{"formula": "vacant Ga site holding 2 added H near the interface between amorphous HfO2 and the amorphous InGa3Zn2O8 beneath it", "case": "3.0 Å deep in a-InGa3Zn2O8, measured from interface 1", "xc": "HSE06", "remark": "one site in one model; includes a wider rearrangement of the stack; not checked against measurements", "total binding energy with respect to 2 isolated H atoms (positive = stable), with the charge state held at 0 [eV]": 7.15, "total binding energy with respect to 2 isolated H atoms (positive = stable), with the charge state held at -1 [eV]": 8.58, "binding energy against dissociation into 2 free H atoms (positive = bound), at EF = EC of amorphous InGa3Zn2O8 [eV]": 7.07}
{"formula": "oxygen vacancy with 2 incorporated hydrogen atoms near the interface of amorphous HfO2 on amorphous InGaZnO4", "case": "0.8 Å deep in a-InGaZnO4, measured from interface 1", "xc": "HISS", "remark": "one site in one model; a nearby site is lower; a lower state of another sort isn't counted; includes a wider rearrangement of the stack; a lower structure may be missing; not checked against measurements", "total binding energy with respect to 2 isolated H atoms (positive = stable), with the charge state held at +2 [eV]": 4.95, "binding energy against dissociation into 2 free H atoms (positive = bound), at EF = EC of amorphous InGaZnO4 [eV]": 4.95}
{"formula": "oxygen vacancy with 2 incorporated hydrogen atoms near the interface of amorphous Al2O3 on amorphous InGaZnO4", "case": "1.5 Å deep in a-InGaZnO4, measured from interface 1", "xc": "HISS", "remark": "one site in one model; the carrier is trapped on other atoms nearby; not checked against measurements", "binding energy against dissociation into 2 free H atoms (positive = bound), at EF = EC of amorphous InGaZnO4 [eV]": 5.60}
{"formula": "an O vacancy with added 2 H near the interface of amorphous Al2O3 on amorphous InGa3Zn2O8", "case": "1.1 Å into the amorphous InGa3Zn2O8 from interface 1", "xc": "HSE06", "remark": "one site in one model; not checked against measurements", "total binding energy with respect to 2 isolated H atoms (positive = stable), with the charge state held at 0 [eV]": 5.03}